DFT results

compound & symmetry & system & method & work function [eV] \\
\hline
intermetallic Sr$_2$NiPt$_3$Al$_4$ & P$\bar{4}$m2 & (001) surface, outermost layer a half layer of Sr, subsurface Al & DFT-r2SCAN & 2.09 \\
Nb3S5 & P1 & (001) surface, ending in Nb over S and S & DFT-r2SCAN & 4.43 \\